Calculated properties

beta-silicon nitride, Mn incorporated on the Si sublattice, charge 0, spin 3/2, about Cs symmetry, nucleus: N with 2 Si at 1.75 Å and 1 Mn at 1.80 Å, 1.8 Å from the atom with the most spin
functional: PBEsol on HSE06 geometries
isotropic ¹⁴N hyperfine coupling a: -3.80 MHz
axial ¹⁴N hyperfine coupling b (A∥ = a + 2b): -0.78 MHz
quadrupole coupling eQVzz/h of ¹⁴N: -1.30 MHz
net spin on the atom (in its Voronoi cell): 0.036 electrons

2H-aluminum nitride, Al vacancy, charge 0, spin 3/2, about C3v symmetry, nucleus: N with 3 Al at 1.86 to 1.88 Å, with the most spin, mean of 3 alike
functional: HSE06
isotropic ¹⁴N hyperfine coupling a: 10.5 MHz
axial ¹⁴N hyperfine coupling b (A∥ = a + 2b): 10.8 MHz
quadrupole coupling eQVzz/h of ¹⁴N: 4.70 MHz
field-gradient asymmetry η: 0.03
net spin on the atom (in its Voronoi cell): 0.709 electrons
net s spin on the atom (in its PAW sphere): 0.020 electrons

Si2N2O in Cmc21, F on O's site next to a vacancy of Si, charge -2, spin 1/2, about C1 symmetry, nucleus: N with 3 Si at 1.72 to 1.76 Å, 2.63 Å from the atom with the most spin
functional: PBEsol on HSE06 geometries
isotropic ¹⁴N hyperfine coupling a: 7.22 MHz
axial ¹⁴N hyperfine coupling b (A∥ = a + 2b): 3.05 MHz
quadrupole coupling eQVzz/h of ¹⁴N: -1.95 MHz
net spin on the atom (in its Voronoi cell): 0.057 electrons

wurtzite gallium nitride, vacancy-Ge pair (V_Ga–Ge_Ga), charge -1, spin 1/2, about Cs symmetry, nucleus: N with 4 Ga at 1.94 to 1.98 Å, 2.97 Å from the atom with the most spin, mean of 2 alike
functional: r2SCAN on HSE06 geometries
remark: in a test radical the isotropic part was over 25% off the all-electron value
isotropic ¹⁴N hyperfine coupling a: 4.97 MHz
axial ¹⁴N hyperfine coupling b (A∥ = a + 2b): 2.19 MHz

BN in F-43m, C on B's site, charge 0, spin 1/2, about C3v symmetry, nucleus: N with 4 B at 1.55 to 1.57 Å, 2.95 Å from the atom with the most spin, mean of 3 alike
functional: r2SCAN on HSE06 geometries
remark: this charge is never the stable one; in a test radical the isotropic part was over 25% off the all-electron value
isotropic ¹⁴N hyperfine coupling a: 3.25 MHz
axial ¹⁴N hyperfine coupling b (A∥ = a + 2b): 0.15 MHz

baddeleyite-type hafnium oxide, N-N pair (N_O–N_O), charge +1, spin 1/2, on the O site with 3 Hf at a mean 2.08 Å and the O site with 3 Hf at a mean 2.08 Å, about C1 symmetry, nucleus: N with 1 N at 1.36 Å and 2 Hf at 2.10 to 2.19 Å, part of the defect and with the most spin
functional: r2SCAN on HSE06 geometries
remark: in a test radical the isotropic part was over 25% off the all-electron value
isotropic ¹⁴N hyperfine coupling a: 42.7 MHz
axial ¹⁴N hyperfine coupling b (A∥ = a + 2b): 30.7 MHz